Relaxed structures from a DFT study of Sc on Pt's site at the 1/2⟨110⟩ 60° dislocation in Pt (Fm-3m)

They can include metastable forms and reference structures, such as a clean host or a free molecule. Learned potentials proposed many of the starting structures, and made any amorphous part.

The defect in the dipole's cell (Pt629Sc), relaxed in PBEsol with the first 432 atoms held:
630
Lattice="42.2779 0 -0.6929 1.1936 27.1104 0.6847 0 0 8.3149" pbc="T T T"
Pt 24.826 0.915 -0.37
Pt 29.762 0.766 -0.285
Pt 19.886 1.14 -0.294
Pt 26.504 3.087 -0.287
Pt 14.929 1.365 -0.198
Pt 28.166 5.28 -0.194
Pt 23.306 5.441 -0.23
Pt 25.012 7.633 -0.173
Pt 31.406 2.979 -0.138
Pt 41.211 3.319 -0.053
Pt 34.724 0.798 -0.013
Pt 39.685 1.034 0.012
Pt 36.293 3.096 -0.031
Pt 23.578 12.271 -0.046
Pt 20.491 14.74 0.061
Pt 22.11 16.962 0.119
Pt 6.497 8.136 0.16
Pt 23.827 19.183 0.162
Pt 19.104 19.406 0.208
Pt 25.807 21.382 0.175
Pt 20.867 21.591 0.25
Pt 27.601 23.53 0.167
Pt 29.29 25.69 0.233
Pt 3.283 10.302 0.276
Pt 22.611 23.738 0.27
Pt 24.325 25.874 0.278
Pt 1.832 7.935 0.397
Pt 19.376 26.111 0.375
Pt 3.902 3.552 0.641
Pt 0.425 5.613 0.55
Pt 34.325 25.638 0.584
Pt 2.385 1.282 0.67
Pt 5.384 5.79 0.67
Pt 7.409 1.505 0.841
Pt 42.799 23.824 0.782
Pt 39.347 25.862 0.753
Pt 27.291 0.828 1.023
Pt 22.359 1.022 1.047
Pt 17.409 1.259 1.143
Pt 24.053 3.176 1.091
Pt 12.444 1.446 1.191
Pt 28.954 3.017 1.151
Pt 19.124 3.394 1.151
Pt 9.064 3.68 1.159
Pt 25.738 5.352 1.16
Pt 20.866 5.542 1.173
Pt 15.929 5.752 1.247
Pt 22.625 7.728 1.214
Pt 32.248 0.738 1.261
Pt 33.849 3.011 1.324
Pt 14.135 3.605 1.255
Pt 10.762 5.854 1.346
Pt 17.899 7.949 1.26
Pt 13.284 8.148 1.343
Pt 24.306 9.941 1.27
Pt 19.616 10.17 1.302
Pt 37.2 0.908 1.405
Pt 42.171 1.156 1.377
Pt 38.747 3.204 1.353
Pt 8.763 8.133 1.436
Pt 14.958 10.408 1.369
Pt 21.236 12.392 1.36
Pt 16.558 12.638 1.411
Pt 22.828 14.614 1.423
Pt 2.049 26.11 1.411
Pt 7.009 26.345 1.436
Pt 10.299 10.499 1.458
Pt 11.866 12.784 1.473
Pt 18.149 14.861 1.467
Pt 13.451 15.044 1.499
Pt 8.742 15.061 1.545
Pt 19.773 17.083 1.526
Pt 15.062 17.283 1.539
Pt 10.327 17.362 1.539
Pt 7.154 19.589 1.536
Pt 3.893 21.74 1.505
Pt 8.726 21.892 1.52
Pt 5.439 24.047 1.453
Pt 5.625 10.413 1.583
Pt 7.17 12.741 1.56
Pt 4.032 14.919 1.631
Pt 5.595 17.263 1.58
Pt 21.477 19.298 1.577
Pt 2.381 19.417 1.591
Pt 16.719 19.502 1.596
Pt 11.931 19.631 1.558
Pt 23.322 21.483 1.603
Pt 13.566 21.857 1.617
Pt 25.098 23.625 1.606
Pt 10.327 24.161 1.561
Pt 26.805 25.769 1.621
Pt 4.186 8.041 1.68
Pt 18.426 21.693 1.653
Pt 20.14 23.853 1.695
Pt 15.229 24.049 1.711
Pt 31.791 25.648 1.723
Pt 21.849 25.993 1.715
Pt 11.971 26.372 1.709
Pt 16.908 26.219 1.792
Pt 2.878 5.714 1.933
Pt 1.406 3.435 2.005
Pt 4.893 1.414 2.082
Pt 36.84 25.73 2.113
Pt 41.839 25.987 2.124
Pt 6.46 3.672 2.175
Pt 24.826 0.915 2.402
Pt 29.762 0.766 2.487
Pt 19.886 1.14 2.478
Pt 9.943 1.492 2.474
Pt 26.504 3.087 2.484
Pt 21.594 3.28 2.498
Pt 23.306 5.441 2.541
Pt 14.929 1.365 2.573
Pt 31.406 2.979 2.634
Pt 16.637 3.508 2.587
Pt 28.166 5.28 2.577
Pt 18.411 5.65 2.59
Pt 8.079 5.824 2.644
Pt 25.012 7.633 2.599
Pt 20.252 7.835 2.617
Pt 36.293 3.096 2.741
Pt 41.211 3.319 2.719
Pt 11.615 3.668 2.662
Pt 13.394 5.828 2.683
Pt 15.576 8.061 2.684
Pt 21.955 10.049 2.667
Pt 17.285 10.295 2.717
Pt 23.578 12.271 2.726
Pt 34.724 0.798 2.759
Pt 39.685 1.034 2.783
Pt 11.017 8.177 2.773
Pt 12.629 10.482 2.798
Pt 18.898 12.518 2.77
Pt 14.214 12.732 2.826
Pt 20.491 14.74 2.833
Pt 2.986 23.939 2.84
Pt 4.534 26.236 2.789
Pt 6.497 8.136 2.932
Pt 7.97 10.47 2.898
Pt 9.519 12.784 2.899
Pt 15.803 14.967 2.87
Pt 11.096 15.078 2.904
Pt 22.11 16.962 2.891
Pt 17.423 17.193 2.923
Pt 7.96 17.331 2.938
Pt 12.695 17.344 2.923
Pt 23.827 19.183 2.934
Pt 4.767 19.512 2.939
Pt 9.541 19.634 2.925
Pt 25.807 21.382 2.947
Pt 1.466 21.637 2.916
Pt 6.312 21.83 2.886
Pt 11.142 21.902 2.95
Pt 27.601 23.53 2.939
Pt 7.883 24.131 2.87
Pt 9.486 26.403 2.935
Pt 3.283 10.302 3.048
Pt 4.817 12.664 3.001
Pt 6.387 15.004 2.968
Pt 3.231 17.173 3.01
Pt 19.104 19.406 2.98
Pt 14.325 19.58 2.967
Pt 20.867 21.591 3.021
Pt 15.994 21.783 3.035
Pt 22.611 23.738 3.042
Pt 12.779 24.121 3.044
Pt 29.29 25.69 3.004
Pt 24.325 25.874 3.05
Pt 17.681 23.958 3.103
Pt 19.376 26.111 3.147
Pt 1.832 7.935 3.169
Pt 14.443 26.308 3.173
Pt 0.425 5.613 3.322
Pt 2.385 1.282 3.441
Pt 3.902 3.552 3.412
Pt 5.385 5.79 3.442
Pt 34.325 25.638 3.356
Pt 39.347 25.862 3.524
Pt 7.409 1.505 3.613
Pt 42.799 23.824 3.553
Pt 27.291 0.828 3.794
Pt 22.359 1.022 3.818
Pt 17.409 1.259 3.915
Pt 28.954 3.017 3.923
Pt 24.053 3.176 3.863
Pt 19.124 3.394 3.923
Pt 9.064 3.68 3.931
Pt 25.738 5.352 3.931
Pt 20.866 5.543 3.944
Pt 32.248 0.738 4.032
Pt 12.444 1.446 3.963
Pt 14.135 3.605 4.027
Pt 15.929 5.752 4.018
Pt 22.625 7.728 3.986
Pt 17.9 7.949 4.032
Pt 24.306 9.941 4.042
Pt 42.171 1.156 4.149
Pt 33.849 3.011 4.096
Pt 38.747 3.204 4.125
Pt 10.763 5.854 4.118
Pt 13.284 8.148 4.114
Pt 19.616 10.17 4.074
Pt 14.958 10.408 4.14
Pt 21.236 12.392 4.132
Pt 37.2 0.908 4.177
Pt 8.763 8.133 4.208
Pt 10.299 10.499 4.23
Pt 16.558 12.638 4.183
Pt 11.866 12.784 4.245
Pt 22.828 14.614 4.195
Pt 18.149 14.861 4.239
Pt 5.439 24.047 4.225
Pt 2.049 26.11 4.182
Pt 7.009 26.345 4.208
Pt 7.17 12.741 4.331
Pt 13.451 15.044 4.271
Pt 8.742 15.061 4.316
Pt 19.773 17.083 4.298
Pt 15.062 17.283 4.311
Pt 10.327 17.362 4.311
Pt 21.477 19.298 4.349
Pt 7.153 19.589 4.308
Pt 11.931 19.631 4.33
Pt 3.893 21.74 4.277
Pt 8.726 21.892 4.292
Pt 10.327 24.161 4.332
Pt 5.625 10.413 4.355
Pt 4.032 14.919 4.403
Pt 5.595 17.263 4.352
Pt 2.381 19.417 4.362
Pt 16.719 19.502 4.367
Pt 23.322 21.483 4.375
Pt 18.426 21.693 4.425
Pt 13.566 21.857 4.389
Pt 25.097 23.625 4.377
Pt 26.805 25.769 4.392
Pt 4.186 8.041 4.452
Pt 20.14 23.853 4.467
Pt 15.229 24.049 4.482
Pt 31.791 25.648 4.495
Pt 21.849 25.992 4.487
Pt 11.971 26.372 4.48
Pt 16.908 26.219 4.564
Pt 2.878 5.714 4.705
Pt 1.406 3.435 4.777
Pt 4.894 1.414 4.854
Pt 6.46 3.672 4.947
Pt 36.84 25.729 4.884
Pt 41.839 25.987 4.895
Pt 24.826 0.915 5.174
Pt 19.886 1.14 5.25
Pt 9.943 1.492 5.246
Pt 29.762 0.766 5.259
Pt 14.929 1.365 5.345
Pt 26.504 3.087 5.256
Pt 21.594 3.28 5.27
Pt 28.166 5.28 5.349
Pt 23.306 5.441 5.313
Pt 31.406 2.979 5.406
Pt 16.638 3.508 5.359
Pt 11.615 3.668 5.433
Pt 18.412 5.65 5.362
Pt 8.079 5.824 5.416
Pt 25.012 7.633 5.37
Pt 20.252 7.835 5.389
Pt 21.955 10.049 5.439
Pt 34.724 0.798 5.53
Pt 36.293 3.096 5.513
Pt 41.211 3.319 5.491
Pt 13.394 5.828 5.455
Pt 15.576 8.061 5.456
Pt 11.017 8.177 5.545
Pt 17.285 10.295 5.489
Pt 23.578 12.271 5.498
Pt 18.898 12.518 5.542
Pt 39.685 1.034 5.555
Pt 12.629 10.482 5.569
Pt 14.214 12.732 5.597
Pt 20.491 14.74 5.604
Pt 15.803 14.967 5.641
Pt 2.986 23.939 5.612
Pt 7.883 24.131 5.642
Pt 4.534 26.236 5.56
Pt 6.497 8.136 5.703
Pt 7.97 10.47 5.67
Pt 9.519 12.784 5.67
Pt 6.387 15.004 5.739
Pt 11.096 15.078 5.675
Pt 22.11 16.962 5.663
Pt 17.423 17.193 5.695
Pt 7.96 17.331 5.71
Pt 12.695 17.344 5.695
Pt 23.827 19.183 5.705
Pt 4.767 19.512 5.711
Pt 9.541 19.634 5.697
Pt 14.325 19.58 5.739
Pt 25.806 21.382 5.718
Pt 1.465 21.637 5.688
Pt 6.312 21.83 5.658
Pt 11.142 21.902 5.722
Pt 27.6 23.529 5.711
Pt 9.486 26.403 5.706
Pt 3.283 10.302 5.819
Pt 4.817 12.664 5.772
Pt 3.231 17.173 5.782
Pt 19.104 19.406 5.751
Pt 20.867 21.591 5.793
Pt 15.994 21.783 5.807
Pt 22.61 23.738 5.813
Pt 12.779 24.121 5.815
Pt 29.29 25.69 5.776
Pt 24.325 25.874 5.822
Pt 1.832 7.935 5.94
Pt 17.68 23.958 5.875
Pt 19.376 26.111 5.919
Pt 14.443 26.308 5.944
Pt 0.425 5.613 6.093
Pt 34.325 25.638 6.127
Pt 2.385 1.282 6.213
Pt 3.902 3.552 6.184
Pt 5.385 5.79 6.213
Pt 42.799 23.824 6.325
Pt 39.347 25.862 6.296
Pt 7.409 1.505 6.384
Pt 27.291 0.828 6.566
Pt 22.359 1.022 6.59
Pt 24.053 3.176 6.634
Pt 17.409 1.259 6.687
Pt 12.444 1.446 6.735
Pt 28.954 3.017 6.695
Pt 19.124 3.394 6.695
Pt 9.064 3.68 6.702
Pt 25.738 5.352 6.703
Pt 20.866 5.543 6.716
Pt 32.248 0.738 6.804
Pt 14.135 3.605 6.798
Pt 15.929 5.752 6.79
Pt 22.625 7.728 6.758
Pt 17.9 7.949 6.803
Pt 24.306 9.941 6.814
Pt 19.616 10.17 6.846
Pt 37.2 0.908 6.948
Pt 42.171 1.156 6.921
Pt 33.849 3.011 6.867
Pt 38.747 3.204 6.897
Pt 10.762 5.854 6.889
Pt 13.284 8.148 6.886
Pt 14.958 10.408 6.912
Pt 21.236 12.392 6.904
Pt 8.763 8.133 6.98
Pt 10.299 10.499 7.002
Pt 16.558 12.638 6.954
Pt 11.866 12.784 7.017
Pt 22.828 14.614 6.966
Pt 18.149 14.861 7.011
Pt 13.451 15.044 7.042
Pt 3.893 21.74 7.048
Pt 5.439 24.047 6.996
Pt 2.049 26.11 6.954
Pt 7.009 26.345 6.979
Pt 5.625 10.413 7.126
Pt 7.17 12.741 7.103
Pt 8.742 15.061 7.088
Pt 19.773 17.083 7.07
Pt 5.595 17.263 7.123
Pt 15.062 17.283 7.083
Pt 10.327 17.362 7.083
Pt 21.477 19.298 7.12
Pt 2.381 19.417 7.134
Pt 16.719 19.502 7.139
Pt 7.153 19.589 7.08
Pt 11.931 19.631 7.101
Pt 23.322 21.483 7.147
Pt 8.726 21.892 7.063
Pt 25.097 23.625 7.149
Pt 10.327 24.161 7.104
Pt 4.186 8.041 7.224
Pt 4.032 14.919 7.174
Pt 18.426 21.693 7.196
Pt 13.566 21.857 7.16
Pt 20.14 23.853 7.239
Pt 26.805 25.769 7.164
Pt 15.229 24.049 7.254
Pt 31.791 25.648 7.266
Pt 21.849 25.992 7.259
Pt 16.908 26.219 7.336
Pt 11.971 26.372 7.252
Pt 1.406 3.435 7.549
Pt 2.878 5.714 7.477
Pt 4.893 1.414 7.625
Pt 6.46 3.672 7.718
Pt 36.84 25.729 7.656
Pt 41.839 25.987 7.667
Pt 9.943 1.492 8.018
Pt 21.594 3.28 8.042
Pt 16.637 3.508 8.131
Pt 18.411 5.65 8.134
Pt 11.615 3.668 8.205
Pt 8.079 5.824 8.187
Pt 13.393 5.828 8.227
Pt 20.252 7.835 8.16
Pt 15.576 8.061 8.227
Pt 21.955 10.049 8.211
Pt 11.017 8.177 8.317
Pt 17.285 10.295 8.261
Pt 12.629 10.482 8.341
Pt 18.898 12.518 8.314
Pt 4.533 26.236 8.332
Pt 7.97 10.47 8.442
Pt 14.214 12.732 8.369
Pt 9.519 12.784 8.442
Pt 15.803 14.967 8.413
Pt 11.096 15.078 8.447
Pt 6.312 21.83 8.429
Pt 2.986 23.939 8.384
Pt 7.883 24.131 8.414
Pt 4.817 12.664 8.544
Pt 6.387 15.004 8.511
Pt 17.423 17.193 8.467
Pt 7.96 17.331 8.482
Pt 12.695 17.344 8.467
Pt 4.767 19.512 8.483
Pt 9.541 19.634 8.468
Pt 14.325 19.58 8.511
Pt 1.465 21.637 8.46
Pt 11.142 21.902 8.493
Pt 9.485 26.403 8.478
Pt 3.231 17.173 8.554
Pt 15.994 21.783 8.578
Pt 17.68 23.958 8.647
Pt 12.779 24.121 8.587
Pt 14.443 26.308 8.716
Pt 40.856 10.075 -0.26
Pt 42.399 12.44 -0.333
Pt 39.258 14.584 -0.255
Pt 39.349 7.726 -0.167
Pt 36.134 9.891 -0.155
Pt 37.699 12.225 -0.204
Pt 33.006 5.253 -0.097
Pt 37.838 5.403 -0.082
Pt 29.795 7.5 -0.135
Pt 34.576 7.564 -0.113
Pt 31.395 9.767 -0.115
Pt 26.669 9.852 -0.117
Pt 28.281 12.094 -0.076
Pt 32.995 12.105 -0.12
Sc 34.553 14.413 -0.131
Pt 29.861 14.356 -0.05
Pt 25.166 14.496 0.012
Pt 31.427 16.639 -0.039
Pt 32.961 18.997 -0.018
Pt 26.766 16.727 0.053
Pt 28.44 18.985 0.078
Pt 30.983 21.284 0.075
Pt 32.673 23.463 0.268
Pt 36.346 21.351 0.762
Pt 37.83 23.593 0.784
Pt 41.308 21.531 0.872
Pt 39.896 19.207 1.023
Pt 40.051 12.331 1.121
Pt 41.614 14.703 1.059
Pt 38.439 16.838 1.145
Pt 30.591 5.236 1.246
Pt 27.404 7.556 1.228
Pt 41.733 7.829 1.163
Pt 38.496 9.969 1.188
Pt 35.346 12.152 1.227
Pt 36.91 14.475 1.195
Pt 35.418 5.314 1.308
Pt 40.267 5.506 1.277
Pt 32.191 7.511 1.271
Pt 36.963 7.628 1.253
Pt 29.036 9.794 1.272
Pt 33.772 9.829 1.256
Pt 30.637 12.067 1.291
Pt 25.925 12.166 1.324
Pt 32.208 14.361 1.292
Pt 33.757 16.664 1.291
Pt 35.228 18.997 1.26
Pt 27.507 14.403 1.367
Pt 29.095 16.653 1.395
Pt 30.707 18.96 1.418
Pt 24.438 16.839 1.475
Pt 26.149 19.073 1.508
Pt 28.346 21.309 1.508
Pt 30.121 23.471 1.533
Pt 33.659 21.321 1.556
Pt 0.935 10.183 1.744
Pt 2.469 12.556 1.679
Pt 0.868 17.071 1.683
Pt 35.276 23.472 2.025
Pt 40.327 23.708 2.188
Pt 42.272 19.315 2.338
Pt 38.855 21.427 2.26
Pt 42.401 12.441 2.438
Pt 40.793 16.96 2.449
Pt 40.858 10.073 2.511
Pt 39.289 14.588 2.528
Pt 37.541 19.097 2.506
Pt 29.801 7.51 2.636
Pt 39.35 7.722 2.603
Pt 36.141 9.857 2.627
Pt 37.698 12.224 2.569
Pt 34.559 14.402 2.609
Pt 36.1 16.723 2.61
Pt 33.005 5.253 2.674
Pt 37.84 5.397 2.688
Pt 34.576 7.554 2.658
Pt 31.407 9.786 2.656
Pt 26.669 9.852 2.654
Pt 28.275 12.093 2.696
Pt 32.99 12.092 2.65
Pt 29.835 14.357 2.735
Pt 31.428 16.64 2.732
Pt 25.163 14.496 2.782
Pt 26.764 16.729 2.823
Pt 28.437 18.989 2.848
Pt 32.951 19.034 2.767
Pt 30.981 21.289 2.846
Pt 32.672 23.464 3.039
Pt 1.685 14.816 3.075
Pt 36.358 21.347 3.532
Pt 41.306 21.53 3.643
Pt 37.836 23.591 3.554
Pt 41.635 14.705 3.834
Pt 39.895 19.206 3.795
Pt 41.733 7.828 3.935
Pt 40.054 12.326 3.891
Pt 38.444 16.836 3.917
Pt 30.59 5.239 4.016
Pt 40.267 5.505 4.049
Pt 32.19 7.513 4.042
Pt 27.407 7.557 3.999
Pt 36.969 7.606 4.028
Pt 29.037 9.795 4.043
Pt 33.773 9.817 4.029
Pt 38.5 9.964 3.958
Pt 35.342 12.145 4.003
Pt 36.907 14.477 3.972
Pt 35.226 19.003 4.029
Pt 35.415 5.307 4.081
Pt 30.631 12.069 4.064
Pt 25.921 12.163 4.096
Pt 27.486 14.406 4.141
Pt 32.209 14.361 4.066
Pt 33.756 16.672 4.064
Pt 29.092 16.659 4.166
Pt 24.439 16.839 4.248
Pt 30.697 18.966 4.19
Pt 26.148 19.073 4.28
Pt 28.346 21.309 4.281
Pt 33.682 21.339 4.33
Pt 30.119 23.471 4.305
Pt 0.936 10.184 4.516
Pt 2.469 12.557 4.451
Pt 0.873 17.075 4.456
Pt 35.287 23.475 4.797
Pt 38.853 21.426 5.034
Pt 40.326 23.708 4.96
Pt 42.271 19.314 5.11
Pt 42.401 12.44 5.211
Pt 40.792 16.958 5.222
Pt 40.859 10.073 5.283
Pt 37.696 12.225 5.34
Pt 39.284 14.586 5.275
Pt 37.539 19.096 5.28
Pt 33.004 5.253 5.447
Pt 29.801 7.51 5.409
Pt 34.576 7.554 5.431
Pt 39.35 7.723 5.377
Pt 31.406 9.786 5.428
Pt 26.669 9.851 5.427
Pt 36.142 9.858 5.378
Pt 32.989 12.093 5.425
Pt 34.551 14.406 5.439
Pt 36.098 16.722 5.383
Pt 37.839 5.398 5.463
Pt 28.275 12.092 5.468
Pt 29.833 14.357 5.481
Pt 31.428 16.644 5.504
Pt 32.95 19.049 5.518
Pt 25.163 14.497 5.557
Pt 26.764 16.728 5.597
Pt 28.438 18.988 5.622
Pt 30.983 21.29 5.618
Pt 1.685 14.815 5.85
Pt 32.676 23.462 5.812
Pt 36.349 21.343 6.306
Pt 37.831 23.591 6.326
Pt 41.308 21.53 6.413
Pt 41.614 14.702 6.608
Pt 39.894 19.206 6.566
Pt 41.733 7.829 6.707
Pt 38.497 9.969 6.728
Pt 40.05 12.331 6.661
Pt 36.905 14.476 6.748
Pt 38.437 16.835 6.691
Pt 30.591 5.236 6.787
Pt 40.267 5.506 6.821
Pt 32.19 7.511 6.813
Pt 27.404 7.556 6.77
Pt 36.963 7.629 6.802
Pt 29.036 9.793 6.815
Pt 33.771 9.828 6.802
Pt 30.637 12.068 6.836
Pt 35.342 12.153 6.777
Pt 32.206 14.364 6.843
Pt 33.757 16.666 6.836
Pt 35.226 18.989 6.799
Pt 35.417 5.314 6.853
Pt 25.925 12.166 6.868
Pt 27.507 14.404 6.916
Pt 29.096 16.653 6.937
Pt 24.439 16.839 7.02
Pt 30.706 18.963 6.961
Pt 26.149 19.073 7.052
Pt 28.346 21.308 7.053
Pt 33.662 21.316 7.105
Pt 30.121 23.471 7.077
Pt 2.469 12.556 7.223
Pt 0.869 17.07 7.228
Pt 0.936 10.183 7.288
Pt 35.277 23.47 7.568
Pt 40.328 23.711 7.731
Pt 38.864 21.441 7.804
Pt 42.272 19.314 7.881
Pt 40.786 16.957 7.993
Pt 37.547 19.125 8.047
Pt 36.098 16.716 8.155
Pt 1.682 14.814 8.62
